Computed values

tetragonal KAu2SbSe4 in I-42m, tetragonal by r2SCAN (remark: doubtful: it relaxed to a cell whose proportions differ from the given one's by over 8%) → cell volume per atom 29 Å3/atom
trigonal GeSi6C in P3m1, trigonal by SG4 → calculated energy band gap 0.0 eV
trigonal Rb2LiIrBr6 in P-3m1, trigonal, under biaxial strain of +2.4% in the (11-20) plane by rev-vdW-DF2 → E(ε) − E(0) 3.192 meV/atom, mean biaxial stress (tension positive) 0.679 GPa
Ag2HgSnSe2Te2 in Fmm2 by SOGGA → N(E) within ~0.4 eV of EF 0.160 states/eV per atom
trigonal Cs3FCl2 in P-3m1, trigonal by BLYP → calculated energy band gap 4.7 eV
trigonal CsLiTiF6 in P312, trigonal by SevenNet-0 (machine-learned potential) → compression modulus 24 GPa
rhombohedral Pd2Zn3 in R-3m, rhombohedral by PET-MAD-S 1.6 (machine-learned potential) → cell volume per atom 14 Å3/atom
trigonal BaTiP2O8 in P-3m1, trigonal by LDA → electron effective mass 1.04 m₀
tetragonal CaCuAsN in P4/nmm, tetragonal by PBEsol → N(E) within ~0.2 eV of EF 0.201 states/eV per atom, G_VRH 44.22 GPa, Hill-averaged Young's modulus 114.7 GPa, elastic stiffness constant C11 137.9 GPa, elastic stiffness constant C12 56.33 GPa, elastic stiffness constant C13 66.99 GPa
half-Heusler ScRhTe, under biaxial strain of +2.25% in the (001) plane by HSE06 (remark: without LO-TO splitting) → highest-frequency Γ mode without LO–TO splitting 236 cm^-1
D022 NbGa3, uniaxially strained by +0.8% along [001] by PBEsol → N(E) within ~0.2 eV of EF 0.163 states/eV per atom, mean magnitude of the group velocity on the Fermi surface 3.501 10⁵ m/s, Drude ħω_p (ab-plane component) 2.238 eV, product of resistivity and electron mean free path, averaged over directions 45.17 10⁻¹⁶ Ω m², ρ0λ within the basal plane 51.91 10⁻¹⁶ Ω m², (ρλ)_c 35.86 10⁻¹⁶ Ω m²
rhombohedral ordered Ga0.8Al0.2P0.2As0.8 in R3m, rhombohedral, (0001) biaxial strain, ε∥ = -2.25%, ε⊥ = 0 by r2SCAN (remark: without LO-TO splitting) → highest-frequency Γ mode without LO–TO splitting 453 cm^-1
Ni4TeS3 in Pm, -0.75% uniaxial strain along [100] by r²SCAN+rVV10 (remark: without LO-TO splitting) → highest-frequency Γ mode without LO–TO splitting 366 cm^-1
orthorhombic Be2CdS2Se in Cmc2_1, orthorhombic by SG4 (remark: doubtful: it includes the strain energy of another functional's geometry) → enthalpy of formation -0.8 eV atom⁻¹
In4AlAs5 in Imm2 by r2SCAN → electron effective mass 0.04 m₀
rhombohedral ordered Mg0.2Cd0.2Zn0.6S in R3m, rhombohedral, under biaxial strain of -2% in the (0001) plane by PET-OMat-S (machine-learned potential) → E(ε) − E(0) 6.678 meV/atom, mean biaxial stress (tension positive) -2.504 GPa
orthorhombic CH3Cl in Cmc2_1, orthorhombic, P = 3 GPa by revM11 → calculated energy band gap 13.0 eV
Si2Al in P4/mmm, on the lattice of Ga2Al by PBEsol → calculated energy band gap 0.0 eV
triclinic KAgCdSeS in P-1, triclinic by PBEsol → calculated energy band gap 1.7 eV
infinite-layer SrCuO2 in P4/mmm, tetragonal, under biaxial strain of -0.8% in the (001) plane by LDA → lowest optical phonon frequency at Γ (imaginary shown as negative) 156.9 cm^-1
4H-silicon carbide in P6_3mc, hexagonal by PET-OMAD-S (machine-learned potential) → direction-averaged lattice contribution to the thermal conductivity at 300 K 419.7 W m⁻¹ K⁻¹, lattice thermal conductivity perpendicular to the c axis at 300 K 455.3 W m⁻¹ K⁻¹, phonon thermal conductivity along the c-axis at 300 K 348.5 W m⁻¹ K⁻¹, directionally averaged lattice thermal conductivity at 300 K without isotope scattering 471.9 W m⁻¹ K⁻¹; vs experiment: thermal conductivity = 4.9 W/(cm K) (4H, 298 K, high purity), thermal conductivity = 4.8 W/(cm K) (4H, single crystal, 5e+15 carriers per cm³, in the basal plane, 298 K, n-type, steady-state temperature difference), thermal conductivity = 324 W/(m K) (4H, single crystal, along c, 300 K, semi-insulating)
Hf2H4Se3S in Cm by r²SCAN+D3(BJ)-ATM → enthalpy of formation -1.0 eV atom⁻¹
monoclinic HfH2Se2 in C2/m, monoclinic by SevenNet-0+D3(BJ) (machine-learned potential) (remark: doubtful: it relaxed to a cell whose proportions differ from the given one's by over 8%) → cell volume per atom 18 Å3/atom
tetragonal VW3 in P4/mmm, tetragonal by WC (remark: doubtful: it includes the strain energy of another functional's geometry) → E − E(Fm-3m) 11.89 meV/atom
trigonal B2Ga4As3Sb3 in P3m1, trigonal by PBEsol (remark: metallic, and in good metals electrons carry most of the heat; the lattice part leaves out scattering by electrons, so may be too high) → lowest optical phonon frequency at Γ (imaginary shown as negative) 32.39 cm^-1, direction-averaged lattice contribution to the thermal conductivity at 300 K 5.210 W m⁻¹ K⁻¹, lattice thermal conductivity perpendicular to the c axis at 300 K 5.069 W m⁻¹ K⁻¹, directionally averaged lattice thermal conductivity at 300 K without isotope scattering 5.252 W m⁻¹ K⁻¹
rhombohedral ordered AlP0.4As0.4Sb0.2 in R3m, rhombohedral by MACE-MPA-0 (machine-learned potential) → lowest optical phonon frequency at Γ (imaginary shown as negative) 46.88 cm^-1
CuAlI4 in I-4 by PBEsol → compression modulus 9 GPa
tetragonal gallium phosphide in P4_2/mnm, tetragonal by r2SCAN → G_VRH 42.38 GPa, Hill-averaged Young's modulus 108.3 GPa, elastic stiffness constant C11 124.3 GPa, elastic stiffness constant C12 61.89 GPa, elastic stiffness constant C13 46.71 GPa; vs experiment: GaP (F-43m): shear modulus = 56.5 GPa, Young's modulus = 142 GPa
monoclinic Zr3GeO8 in C2/m, monoclinic by r2SCAN (remark: doubtful) → direction-averaged lattice contribution to the thermal conductivity at 300 K 6.680 W m⁻¹ K⁻¹, directionally averaged lattice thermal conductivity at 300 K without isotope scattering 6.729 W m⁻¹ K⁻¹
rhombohedral CoNi2Al in R-3m, rhombohedral, at the lattice parameters of CoNi2Cu by r2SCAN → lowest optical phonon frequency at Γ (imaginary shown as negative) 99.71 cm^-1
orthorhombic LaYInGe in Amm2, orthorhombic by SCAN+rVV10 → N(E) within ~0.4 eV of EF 0.694 states/eV per atom
trigonal Ga3BP3Sb in P3m1, trigonal by HSE06 → elastic stiffness constant C33 216.2 GPa, elastic stiffness constant C44 38.24 GPa, Poisson's ratio νH in the Hill approximation 0.311, estimated Vickers hardness (empirical correlation) 5.358 GPa, polycrystalline longitudinal sound velocity 5.351 km/s, polycrystalline shear wave velocity 2.804 km/s